Relaxed structures from a DFT study of Ir(acac)(CO)2 adsorbed on Ir(211) precovered with 7.7 CO per nm²

They can include metastable forms and reference structures, such as a clean host or a free molecule. Learned potentials proposed many of the starting structures, and made any amorphous part.

A slab (C21H7Ir121O18), relaxed in rev-vdW-DF2 with the first 60 atoms held:
167
Lattice="13.643 0 0 -2.7286 13.3674 0 0 0 30" pbc="T T F"
Ir 6.822 0 6
Ir -0.273 1.337 6
Ir 6.276 2.674 6
Ir -0.819 4.01 6
Ir 5.73 5.347 6
Ir -1.364 6.684 6
Ir 5.184 8.02 6
Ir -1.91 9.357 6
Ir 4.639 10.694 6
Ir -2.456 12.031 6
Ir 2.183 0.446 6.788
Ir 8.732 1.782 6.788
Ir 1.637 3.119 6.788
Ir 8.186 4.456 6.788
Ir 1.091 5.792 6.788
Ir 7.64 7.129 6.788
Ir 0.546 8.466 6.788
Ir 7.094 9.803 6.788
Ir 0 11.139 6.788
Ir 6.549 12.476 6.788
Ir 11.187 0.891 7.575
Ir 4.093 2.228 7.575
Ir 10.642 3.565 7.575
Ir 3.547 4.901 7.575
Ir 10.096 6.238 7.575
Ir 3.002 7.575 7.575
Ir 9.55 8.912 7.575
Ir 2.456 10.248 7.575
Ir 9.004 11.585 7.575
Ir 1.91 12.922 7.575
Ir 0 0 8.363
Ir 6.549 1.337 8.363
Ir -0.546 2.674 8.363
Ir 6.003 4.01 8.363
Ir -1.091 5.347 8.363
Ir 5.457 6.684 8.363
Ir -1.637 8.02 8.363
Ir 4.912 9.357 8.363
Ir -2.183 10.694 8.363
Ir 4.366 12.031 8.363
Ir 9.004 0.446 9.151
Ir 1.91 1.782 9.151
Ir 8.459 3.119 9.151
Ir 1.364 4.456 9.151
Ir 7.913 5.792 9.151
Ir 0.819 7.129 9.151
Ir 7.367 8.466 9.151
Ir 0.273 9.803 9.151
Ir 6.822 11.139 9.151
Ir -0.273 12.476 9.151
Ir 4.366 0.891 9.938
Ir 10.914 2.228 9.938
Ir 3.82 3.565 9.938
Ir 10.369 4.901 9.938
Ir 3.274 6.238 9.938
Ir 9.823 7.575 9.938
Ir 2.729 8.912 9.938
Ir 9.277 10.248 9.938
Ir 2.183 11.585 9.938
Ir 8.732 12.922 9.938
Ir 13.359 1.336 10.707
Ir 6.261 2.68 10.695
Ir 12.809 4.008 10.713
Ir 5.714 5.348 10.712
Ir 12.271 6.684 10.71
Ir 5.175 8.019 10.714
Ir 11.722 9.356 10.713
Ir 4.632 10.679 10.699
Ir 11.18 12.027 10.704
Ir 4.078 13.366 10.703
Ir 2.163 0.441 11.505
Ir 8.699 1.774 11.476
Ir 1.613 3.12 11.512
Ir 8.167 4.469 11.473
Ir 1.075 5.789 11.508
Ir 7.62 7.124 11.509
Ir 0.528 8.461 11.508
Ir 7.076 9.8 11.51
Ir -0.022 11.139 11.504
Ir 6.521 12.453 11.483
Ir 11.176 0.886 12.302
Ir 4.077 2.241 12.291
Ir 10.641 3.575 12.299
Ir 3.533 4.914 12.304
Ir 10.074 6.243 12.302
Ir 2.994 7.575 12.306
Ir 9.531 8.908 12.303
Ir 2.438 10.246 12.267
Ir 9.002 11.586 12.304
Ir 1.906 12.928 12.257
Ir 12.533 5.342 13.047
Ir 5.436 6.67 13.047
Ir 11.97 8.006 13.043
Ir 11.443 10.696 13.045
Ir 10.898 13.356 13.049
Ir 13.061 2.671 13.061
Ir 6.009 3.975 13.071
Ir 4.892 9.361 13.064
Ir 4.362 12.013 13.069
Ir 6.563 1.339 13.156
Ir 8.985 0.439 13.782
Ir 8.451 3.11 13.762
Ir 1.858 1.762 13.959
Ir 1.302 4.442 13.969
Ir 7.848 5.737 13.986
Ir 0.748 7.114 13.961
Ir 7.299 8.445 13.963
Ir 0.194 9.79 13.969
Ir 6.786 11.142 13.984
Ir -0.31 12.464 13.977
Ir 2.178 11.579 14.507
Ir 8.751 12.975 14.536
Ir 4.389 0.903 14.608
Ir 10.831 2.207 14.597
Ir 3.852 3.569 14.599
Ir 10.418 4.896 14.598
Ir 3.326 6.258 14.603
Ir 9.828 7.571 14.609
Ir 2.725 8.941 14.608
Ir 9.348 10.257 14.599
Ir 3.994 13.188 15.548
C 1.055 1.592 15.614
C 7.216 5.49 15.7
C 0.193 6.999 15.723
C 6.66 8.314 15.697
C -0.52 9.665 15.67
C 0.883 4.332 15.767
C 6.593 11.134 15.826
C -0.648 12.417 15.802
O 8.673 0.527 16.43
C 5.111 0.811 16.445
C 10.947 4.934 16.367
C 3.612 6.477 16.431
C 2.567 9.18 16.444
C 9.711 10.5 16.404
H 7.328 2.795 16.539
C 4.006 3.625 16.453
C 9.879 7.606 16.468
O 0.537 1.481 16.643
O 8.88 13.089 16.579
C 9.131 1.665 16.741
O -0.968 9.585 16.731
C 10.593 1.881 16.758
O 6.819 5.36 16.779
O -0.122 6.942 16.832
O 6.28 8.239 16.784
O 0.675 4.26 16.902
O -0.808 12.4 16.945
O 6.613 11.106 16.982
C 3.971 12.102 17.055
C 8.204 2.736 17.202
C 11.374 0.74 17.271
H 10.833 2.777 17.335
H 8.688 3.712 17.292
O 11.315 4.953 17.47
O 9.971 10.643 17.523
O 4.893 1.024 17.586
O 4.095 3.677 17.604
O 3.815 6.601 17.563
O 9.892 7.614 17.625
O 2.381 9.272 17.584
O 3.936 11.548 18.065
H 7.826 2.436 18.197
C 11.87 0.766 18.676
H 12.505 1.655 18.819
H 9.71 13.226 18.905
H 11.018 0.868 19.368

A slab (C21H7Ir121O18), relaxed in rev-vdW-DF2 with the first 60 atoms held:
167
Lattice="13.643 0 0 -2.7286 13.3674 0 0 0 30" pbc="T T F"
Ir 6.822 0 6
Ir -0.273 1.337 6
Ir 6.276 2.674 6
Ir -0.819 4.01 6
Ir 5.73 5.347 6
Ir -1.364 6.684 6
Ir 5.184 8.02 6
Ir -1.91 9.357 6
Ir 4.639 10.694 6
Ir -2.456 12.031 6
Ir 2.183 0.446 6.788
Ir 8.732 1.782 6.788
Ir 1.637 3.119 6.788
Ir 8.186 4.456 6.788
Ir 1.091 5.792 6.788
Ir 7.64 7.129 6.788
Ir 0.546 8.466 6.788
Ir 7.094 9.803 6.788
Ir 0 11.139 6.788
Ir 6.549 12.476 6.788
Ir 11.187 0.891 7.575
Ir 4.093 2.228 7.575
Ir 10.642 3.565 7.575
Ir 3.547 4.901 7.575
Ir 10.096 6.238 7.575
Ir 3.002 7.575 7.575
Ir 9.55 8.912 7.575
Ir 2.456 10.248 7.575
Ir 9.004 11.585 7.575
Ir 1.91 12.922 7.575
Ir 0 0 8.363
Ir 6.549 1.337 8.363
Ir -0.546 2.674 8.363
Ir 6.003 4.01 8.363
Ir -1.091 5.347 8.363
Ir 5.457 6.684 8.363
Ir -1.637 8.02 8.363
Ir 4.912 9.357 8.363
Ir -2.183 10.694 8.363
Ir 4.366 12.031 8.363
Ir 9.004 0.446 9.151
Ir 1.91 1.782 9.151
Ir 8.459 3.119 9.151
Ir 1.364 4.456 9.151
Ir 7.913 5.792 9.151
Ir 0.819 7.129 9.151
Ir 7.367 8.466 9.151
Ir 0.273 9.803 9.151
Ir 6.822 11.139 9.151
Ir -0.273 12.476 9.151
Ir 4.366 0.891 9.938
Ir 10.914 2.228 9.938
Ir 3.82 3.565 9.938
Ir 10.369 4.901 9.938
Ir 3.274 6.238 9.938
Ir 9.823 7.575 9.938
Ir 2.729 8.912 9.938
Ir 9.277 10.248 9.938
Ir 2.183 11.585 9.938
Ir 8.732 12.922 9.938
Ir 6.809 0 10.712
Ir 13.366 1.323 10.697
Ir 6.262 2.669 10.706
Ir 12.812 4.005 10.726
Ir 5.715 5.351 10.705
Ir 12.258 6.688 10.705
Ir 5.169 8.021 10.712
Ir 11.717 9.355 10.713
Ir 4.63 10.685 10.707
Ir 11.183 12.029 10.706
Ir 2.157 0.436 11.514
Ir 8.718 1.782 11.458
Ir 1.615 3.1 11.504
Ir 8.154 4.457 11.473
Ir 1.064 5.783 11.483
Ir 7.624 7.129 11.509
Ir 0.532 8.465 11.477
Ir 7.074 9.806 11.521
Ir -0.022 11.129 11.508
Ir 6.518 12.469 11.477
Ir 11.207 0.904 12.271
Ir 4.09 2.208 12.301
Ir 10.631 3.574 12.282
Ir 3.52 4.882 12.311
Ir 10.086 6.236 12.309
Ir 2.992 7.572 12.287
Ir 9.535 8.912 12.308
Ir 2.436 10.248 12.297
Ir 9.002 11.582 12.259
Ir 1.897 12.906 12.303
Ir 5.988 4.007 13.034
Ir 5.437 6.686 13.028
Ir 11.431 10.677 13.047
Ir 4.343 12.009 13.04
Ir 13.623 0.002 13.068
Ir 13.091 2.681 13.134
Ir -1.091 5.363 13.121
Ir 11.998 7.991 13.073
Ir 4.885 9.357 13.061
Ir 6.525 1.325 13.176
Ir 9.023 0.439 13.822
Ir 8.449 3.125 13.81
Ir 0.814 7.125 13.771
Ir 1.864 1.77 13.969
Ir 1.381 4.489 14.006
Ir 7.824 5.753 13.975
Ir 7.288 8.464 13.971
Ir 0.187 9.738 13.99
Ir 6.74 11.171 13.99
Ir -0.348 12.432 13.969
Ir 8.702 12.941 14.494
Ir 4.342 0.862 14.605
Ir 10.902 2.21 14.606
Ir 3.911 3.573 14.595
Ir 10.302 4.876 14.572
Ir 3.358 6.269 14.592
Ir 9.812 7.572 14.604
Ir 2.696 8.887 14.612
Ir 9.298 10.288 14.603
Ir 2.251 11.579 14.602
C 7.606 1.537 14.937
Ir 12.722 4.158 15.442
C 7.229 5.494 15.703
C 6.701 8.436 15.726
C -0.429 9.344 15.69
C -0.917 12.181 15.711
C 1.545 1.647 15.789
C 6.299 11.396 15.773
C 1.1 4.482 15.965
O 7.368 1.51 16.118
C 4.352 3.554 16.404
C 3.813 6.36 16.397
C 9.519 10.576 16.422
C 2.837 11.593 16.366
C 4.406 0.75 16.465
C 9.795 7.566 16.463
C 2.509 8.821 16.464
O 9.712 4.577 16.604
C 10.321 2.228 16.653
C 12.444 5.505 16.705
O 6.886 5.337 16.795
O 6.36 8.441 16.83
O -0.797 9.087 16.754
O -1.256 12.028 16.805
H 9.658 1.39 16.907
O 1.453 1.546 16.936
O 6.089 11.564 16.898
O 1.592 4.574 17.03
C 11.701 1.904 17.06
O 12.663 2.743 17.064
C 9.71 3.474 17.193
O 3.256 11.623 17.444
H 8.496 13.188 17.377
H 12.983 0.224 17.513
O 4.668 3.557 17.517
O 12.353 6.291 17.541
O 4.14 6.44 17.502
O 4.413 0.686 17.619
O 9.728 7.56 17.618
O 2.336 8.774 17.605
O 9.668 10.73 17.562
C 11.961 0.572 17.699
H 8.07 2.84 18.352
C 9.014 3.392 18.51
H 11.843 0.69 18.792
H 8.784 4.392 18.894
H 9.608 2.815 19.234

A slab (C21H7Ir121O18), relaxed in rev-vdW-DF2 with the first 60 atoms held:
167
Lattice="13.643 0 0 -2.7286 13.3674 0 0 0 30" pbc="T T F"
Ir 6.822 0 6
Ir -0.273 1.337 6
Ir 6.276 2.674 6
Ir -0.819 4.01 6
Ir 5.73 5.347 6
Ir -1.364 6.684 6
Ir 5.184 8.02 6
Ir -1.91 9.357 6
Ir 4.639 10.694 6
Ir -2.456 12.031 6
Ir 2.183 0.446 6.788
Ir 8.732 1.782 6.788
Ir 1.637 3.119 6.788
Ir 8.186 4.456 6.788
Ir 1.091 5.792 6.788
Ir 7.64 7.129 6.788
Ir 0.546 8.466 6.788
Ir 7.094 9.803 6.788
Ir 0 11.139 6.788
Ir 6.549 12.476 6.788
Ir 11.187 0.891 7.575
Ir 4.093 2.228 7.575
Ir 10.642 3.565 7.575
Ir 3.547 4.901 7.575
Ir 10.096 6.238 7.575
Ir 3.002 7.575 7.575
Ir 9.55 8.912 7.575
Ir 2.456 10.248 7.575
Ir 9.004 11.585 7.575
Ir 1.91 12.922 7.575
Ir 0 0 8.363
Ir 6.549 1.337 8.363
Ir -0.546 2.674 8.363
Ir 6.003 4.01 8.363
Ir -1.091 5.347 8.363
Ir 5.457 6.684 8.363
Ir -1.637 8.02 8.363
Ir 4.912 9.357 8.363
Ir -2.183 10.694 8.363
Ir 4.366 12.031 8.363
Ir 9.004 0.446 9.151
Ir 1.91 1.782 9.151
Ir 8.459 3.119 9.151
Ir 1.364 4.456 9.151
Ir 7.913 5.792 9.151
Ir 0.819 7.129 9.151
Ir 7.367 8.466 9.151
Ir 0.273 9.803 9.151
Ir 6.822 11.139 9.151
Ir -0.273 12.476 9.151
Ir 4.366 0.891 9.938
Ir 10.914 2.228 9.938
Ir 3.82 3.565 9.938
Ir 10.369 4.901 9.938
Ir 3.274 6.238 9.938
Ir 9.823 7.575 9.938
Ir 2.729 8.912 9.938
Ir 9.277 10.248 9.938
Ir 2.183 11.585 9.938
Ir 8.732 12.922 9.938
Ir 13.361 1.337 10.704
Ir 6.257 2.679 10.69
Ir 12.809 4.008 10.713
Ir 5.714 5.343 10.698
Ir 12.273 6.682 10.706
Ir 5.161 8.02 10.71
Ir 11.714 9.353 10.714
Ir 4.618 10.69 10.701
Ir 11.184 12.033 10.698
Ir 4.072 13.365 10.705
Ir 2.168 0.444 11.509
Ir 8.703 1.779 11.467
Ir 1.615 3.117 11.513
Ir 8.162 4.471 11.477
Ir 1.079 5.785 11.511
Ir 7.617 7.123 11.479
Ir 0.533 8.462 11.511
Ir 7.062 9.802 11.501
Ir -0.012 11.134 11.497
Ir 6.514 12.452 11.475
Ir 11.171 0.886 12.301
Ir 4.082 2.223 12.308
Ir 10.639 3.577 12.3
Ir 3.545 4.901 12.298
Ir 10.082 6.235 12.296
Ir 2.99 7.56 12.314
Ir 9.545 8.91 12.292
Ir 2.438 10.238 12.281
Ir 9.007 11.599 12.301
Ir 1.895 12.936 12.267
Ir 12.532 5.338 13.044
Ir 11.975 8.001 13.037
Ir 11.438 10.705 13.029
Ir 10.894 13.365 13.041
Ir 6.57 1.35 13.145
Ir 13.058 2.671 13.058
Ir 6.014 3.978 13.063
Ir 5.45 6.672 13.053
Ir 4.371 12.001 13.071
Ir 4.963 9.345 13.191
Ir 8.977 0.443 13.776
Ir 8.449 3.121 13.763
Ir 7.403 8.444 13.781
Ir 1.85 1.768 13.965
Ir 1.296 4.433 13.97
Ir 7.835 5.773 13.994
Ir 0.73 7.111 13.954
Ir 0.162 9.789 13.963
Ir 6.827 11.138 13.995
Ir -0.339 12.454 13.963
Ir 2.17 11.594 14.512
Ir 8.748 12.985 14.538
Ir 10.806 2.205 14.6
Ir 3.891 3.58 14.6
Ir 10.412 4.896 14.596
Ir 3.294 6.222 14.598
Ir 9.812 7.573 14.606
Ir 9.332 10.246 14.592
Ir 4.38 0.865 14.704
Ir 2.699 8.938 14.73
C 4.685 8.908 15.141
Ir 4.056 13.196 15.417
C 1.015 1.636 15.609
C 7.22 5.796 15.733
C 0.107 6.963 15.69
C -0.578 9.638 15.65
C -0.955 12.342 15.705
C 0.963 4.35 15.789
C 6.61 11.111 15.84
O 5.362 8.71 16.097
H 7.301 2.89 16.418
C 4.402 3.609 16.384
C 10.957 4.922 16.359
C 9.626 10.466 16.414
O 8.567 0.576 16.538
C 4.075 0.79 16.535
C 3.47 6.333 16.45
C 9.835 7.58 16.467
C 2.256 9.106 16.536
O 0.477 1.555 16.631
O 8.841 13.098 16.581
C 9.065 1.72 16.744
O -1.04 9.534 16.704
C 10.534 1.888 16.755
O 6.858 5.84 16.83
O -0.245 6.89 16.787
O -1.321 12.299 16.799
O 0.819 4.306 16.935
O 6.589 11.112 16.994
C 3.752 12.194 16.956
C 8.166 2.86 17.099
H 8.676 3.827 17.115
C 11.291 0.731 17.281
H 10.805 2.782 17.324
O 4.791 3.631 17.477
O 11.332 4.927 17.461
O 9.827 10.587 17.546
O 3.592 6.431 17.596
O 9.835 7.571 17.624
O 3.866 0.721 17.671
O 1.988 9.192 17.654
O 3.609 11.631 17.956
H 7.763 2.653 18.109
C 11.733 0.734 18.703
H 12.4 1.596 18.869
H 9.529 13.172 18.95
H 10.863 0.873 19.366

A slab (C21H7Ir121O18), relaxed in rev-vdW-DF2 with the first 60 atoms held:
167
Lattice="13.643 0 0 -2.7286 13.3674 0 0 0 30" pbc="T T F"
Ir 6.822 0 6
Ir -0.273 1.337 6
Ir 6.276 2.674 6
Ir -0.819 4.01 6
Ir 5.73 5.347 6
Ir -1.364 6.684 6
Ir 5.184 8.02 6
Ir -1.91 9.357 6
Ir 4.639 10.694 6
Ir -2.456 12.031 6
Ir 2.183 0.446 6.788
Ir 8.732 1.782 6.788
Ir 1.637 3.119 6.788
Ir 8.186 4.456 6.788
Ir 1.091 5.792 6.788
Ir 7.64 7.129 6.788
Ir 0.546 8.466 6.788
Ir 7.094 9.803 6.788
Ir 0 11.139 6.788
Ir 6.549 12.476 6.788
Ir 11.187 0.891 7.575
Ir 4.093 2.228 7.575
Ir 10.642 3.565 7.575
Ir 3.547 4.901 7.575
Ir 10.096 6.238 7.575
Ir 3.002 7.575 7.575
Ir 9.55 8.912 7.575
Ir 2.456 10.248 7.575
Ir 9.004 11.585 7.575
Ir 1.91 12.922 7.575
Ir 0 0 8.363
Ir 6.549 1.337 8.363
Ir -0.546 2.674 8.363
Ir 6.003 4.01 8.363
Ir -1.091 5.347 8.363
Ir 5.457 6.684 8.363
Ir -1.637 8.02 8.363
Ir 4.912 9.357 8.363
Ir -2.183 10.694 8.363
Ir 4.366 12.031 8.363
Ir 9.004 0.446 9.151
Ir 1.91 1.782 9.151
Ir 8.459 3.119 9.151
Ir 1.364 4.456 9.151
Ir 7.913 5.792 9.151
Ir 0.819 7.129 9.151
Ir 7.367 8.466 9.151
Ir 0.273 9.803 9.151
Ir 6.822 11.139 9.151
Ir -0.273 12.476 9.151
Ir 4.366 0.891 9.938
Ir 10.914 2.228 9.938
Ir 3.82 3.565 9.938
Ir 10.369 4.901 9.938
Ir 3.274 6.238 9.938
Ir 9.823 7.575 9.938
Ir 2.729 8.912 9.938
Ir 9.277 10.248 9.938
Ir 2.183 11.585 9.938
Ir 8.732 12.922 9.938
Ir 13.346 1.334 10.708
Ir 6.252 2.672 10.712
Ir 12.8 4.011 10.715
Ir 5.717 5.348 10.712
Ir 12.266 6.682 10.713
Ir 5.159 8.017 10.717
Ir 11.71 9.35 10.716
Ir 4.624 10.689 10.711
Ir 11.172 12.025 10.703
Ir 4.069 13.361 10.712
Ir 2.164 0.443 11.468
Ir 8.714 1.779 11.47
Ir 1.615 3.127 11.477
Ir 8.163 4.464 11.486
Ir 1.075 5.78 11.497
Ir 7.623 7.122 11.49
Ir 0.527 8.468 11.495
Ir 7.075 9.804 11.492
Ir -0.018 11.12 11.481
Ir 6.531 12.46 11.483
Ir 11.193 0.885 12.29
Ir 4.101 2.232 12.292
Ir 10.639 3.574 12.296
Ir 3.539 4.901 12.298
Ir 10.092 6.234 12.307
Ir 3.002 7.577 12.308
Ir 9.544 8.908 12.297
Ir 2.445 10.247 12.299
Ir 8.999 11.588 12.295
Ir 1.915 12.92 12.292
Ir 0.015 0.004 13.087
Ir 6.553 1.337 13.109
Ir 13.089 2.662 13.079
Ir 6.002 3.993 13.074
Ir 12.543 5.353 13.082
Ir 5.446 6.693 13.083
Ir 12.001 8.011 13.087
Ir 4.909 9.345 13.086
Ir 11.452 10.701 13.075
Ir 4.36 12.047 13.075
Ir 8.963 0.446 13.77
Ir 1.874 1.762 13.763
Ir 8.42 3.098 13.774
Ir 0.789 7.122 13.783
Ir 7.341 8.464 13.778
Ir -0.318 12.48 13.763
Ir 1.282 4.433 13.99
Ir 7.829 5.775 13.992
Ir 0.188 9.79 13.995
Ir 6.746 11.132 13.983
Ir 4.228 0.864 14.63
Ir 10.788 2.199 14.62
Ir 3.853 3.561 14.582
Ir 10.382 4.887 14.593
Ir 3.244 6.236 14.602
Ir 9.793 7.578 14.599
Ir 2.707 8.904 14.603
Ir 9.269 10.244 14.592
Ir 2.217 11.604 14.585
Ir 8.805 12.949 14.593
C 7.236 5.753 15.744
C -0.393 9.718 15.749
C 6.226 10.975 15.748
C 0.772 4.21 15.755
C 9.68 13.29 16.197
C 4.479 3.532 16.332
C 2.799 11.919 16.323
C 3.729 0.764 16.421
C 10.459 2.034 16.444
C 10.864 4.886 16.394
C 9.479 10.413 16.433
C 3.355 6.194 16.461
C 9.859 7.575 16.462
C 2.825 9.032 16.456
O 6.881 5.788 16.841
O -0.741 9.672 16.849
O 0.484 4.068 16.863
O 5.929 10.847 16.858
O 13.041 0.155 17.138
O 4.938 3.532 17.394
O 3.234 12.123 17.375
O 3.364 0.688 17.514
O 11.222 4.896 17.493
O 10.232 1.911 17.57
O 3.424 6.169 17.615
O 9.889 7.572 17.617
O 2.908 9.109 17.608
O 9.641 10.517 17.574
H 7.734 12.359 18.652
O 7.947 3.705 18.876
C 7.439 2.738 19.254
O 8.415 0.183 19.575
H 7.496 10.824 19.552
C 7.362 11.911 19.583
Ir 6.66 1.167 19.832
C 5.93 12.304 19.797
C 5.064 2.056 20.115
H 1.923 10.425 20.121
C 4.988 11.358 20.214
O 4.062 2.593 20.315
H 5.326 10.328 20.321
H 7.974 12.321 20.402
O 3.087 12.789 20.434
C 3.643 11.626 20.491
C 2.711 10.517 20.884
H 3.228 9.556 20.979
H 2.215 10.769 21.832

A slab (C21H7Ir121O18), relaxed in rev-vdW-DF2 with the first 60 atoms held:
167
Lattice="13.643 0 0 -2.7286 13.3674 0 0 0 32.5" pbc="T T F"
Ir 6.822 0 6
Ir -0.273 1.337 6
Ir 6.276 2.674 6
Ir -0.819 4.01 6
Ir 5.73 5.347 6
Ir -1.364 6.684 6
Ir 5.184 8.02 6
Ir -1.91 9.357 6
Ir 4.639 10.694 6
Ir -2.456 12.031 6
Ir 2.183 0.446 6.788
Ir 8.732 1.782 6.788
Ir 1.637 3.119 6.788
Ir 8.186 4.456 6.788
Ir 1.091 5.792 6.788
Ir 7.64 7.129 6.788
Ir 0.546 8.466 6.788
Ir 7.094 9.803 6.788
Ir 0 11.139 6.788
Ir 6.549 12.476 6.788
Ir 11.187 0.891 7.575
Ir 4.093 2.228 7.575
Ir 10.642 3.565 7.575
Ir 3.547 4.901 7.575
Ir 10.096 6.238 7.575
Ir 3.002 7.575 7.575
Ir 9.55 8.912 7.575
Ir 2.456 10.248 7.575
Ir 9.004 11.585 7.575
Ir 1.91 12.922 7.575
Ir 0 0 8.363
Ir 6.549 1.337 8.363
Ir -0.546 2.674 8.363
Ir 6.003 4.01 8.363
Ir -1.091 5.347 8.363
Ir 5.457 6.684 8.363
Ir -1.637 8.02 8.363
Ir 4.912 9.357 8.363
Ir -2.183 10.694 8.363
Ir 4.366 12.031 8.363
Ir 9.004 0.446 9.151
Ir 1.91 1.782 9.151
Ir 8.459 3.119 9.151
Ir 1.364 4.456 9.151
Ir 7.913 5.792 9.151
Ir 0.819 7.129 9.151
Ir 7.367 8.466 9.151
Ir 0.273 9.803 9.151
Ir 6.822 11.139 9.151
Ir -0.273 12.476 9.151
Ir 4.366 0.891 9.938
Ir 10.914 2.228 9.938
Ir 3.82 3.565 9.938
Ir 10.369 4.901 9.938
Ir 3.274 6.238 9.938
Ir 9.823 7.575 9.938
Ir 2.729 8.912 9.938
Ir 9.277 10.248 9.938
Ir 2.183 11.585 9.938
Ir 8.732 12.922 9.938
Ir 13.346 1.333 10.707
Ir 6.252 2.673 10.712
Ir 12.8 4.011 10.715
Ir 5.717 5.348 10.713
Ir 12.266 6.683 10.713
Ir 5.159 8.017 10.719
Ir 11.71 9.35 10.716
Ir 4.624 10.689 10.712
Ir 11.172 12.025 10.704
Ir 4.069 13.36 10.712
Ir 2.165 0.443 11.467
Ir 8.714 1.779 11.469
Ir 1.615 3.126 11.475
Ir 8.163 4.464 11.486
Ir 1.076 5.78 11.498
Ir 7.623 7.122 11.493
Ir 0.527 8.468 11.496
Ir 7.075 9.804 11.494
Ir -0.018 11.12 11.479
Ir 6.53 12.461 11.481
Ir 11.193 0.885 12.29
Ir 4.102 2.233 12.292
Ir 10.639 3.573 12.295
Ir 3.54 4.899 12.299
Ir 10.094 6.235 12.308
Ir 3.002 7.575 12.309
Ir 9.543 8.909 12.299
Ir 2.445 10.247 12.301
Ir 8.998 11.588 12.296
Ir 1.915 12.919 12.293
Ir 0.015 0.003 13.087
Ir 6.552 1.337 13.109
Ir 13.087 2.66 13.077
Ir 6.003 3.994 13.075
Ir 12.544 5.352 13.081
Ir 5.448 6.693 13.087
Ir 12.002 8.011 13.085
Ir 4.908 9.345 13.087
Ir 11.45 10.701 13.077
Ir 4.358 12.047 13.076
Ir 8.962 0.448 13.768
Ir 1.873 1.761 13.76
Ir 8.421 3.097 13.772
Ir 0.788 7.122 13.784
Ir 7.342 8.463 13.781
Ir -0.319 12.48 13.761
Ir 1.283 4.43 13.985
Ir 7.834 5.777 13.995
Ir 0.187 9.79 13.995
Ir 6.741 11.133 13.983
Ir 4.223 0.862 14.631
Ir 10.786 2.197 14.625
Ir 3.862 3.562 14.587
Ir 10.387 4.888 14.593
Ir 3.24 6.234 14.605
Ir 9.81 7.582 14.598
Ir 2.704 8.902 14.602
Ir 9.251 10.24 14.597
Ir 2.211 11.602 14.587
Ir 8.806 12.949 14.592
C 0.764 4.142 15.734
C -0.416 9.755 15.741
C 6.199 11.031 15.75
C 7.303 5.711 15.765
C 9.669 13.279 16.205
C 4.499 3.505 16.336
C 3.679 0.775 16.408
C 10.431 2.03 16.443
C 10.874 4.871 16.389
C 10.024 7.62 16.449
C 2.724 11.9 16.354
C 3.309 6.147 16.462
C 2.809 9 16.458
C 9.309 10.408 16.454
O 0.466 3.943 16.833
O -0.784 9.739 16.837
O 7.002 5.697 16.879
O 5.888 10.949 16.858
O 13.024 0.141 17.152
O 4.956 3.479 17.398
O 3.102 12.1 17.428
O 3.279 0.713 17.49
O 11.237 4.87 17.489
O 10.181 1.912 17.565
O 3.337 6.088 17.618
O 10.179 7.649 17.595
O 2.875 9.055 17.612
O 9.346 10.511 17.604
H -0.17 7.28 18.086
H 1.256 7.061 19.134
C 0.173 7.233 19.135
H 0.99 4.719 19.489
H -0.06 8.201 19.596
H 13.043 1.707 19.655
C -0.571 6.129 19.828
H 1.019 2.427 19.902
C -0.01 4.848 19.899
C 0.001 2.365 20.303
O 11.91 6.459 20.274
C -0.659 3.71 20.386
O 11.804 3.692 20.909
Ir 10.542 5.259 21.173
H 0.024 1.9 21.299
C 9.388 6.691 21.356
O 8.679 7.596 21.45
C 9.304 4.159 21.993
O 8.537 3.458 22.495
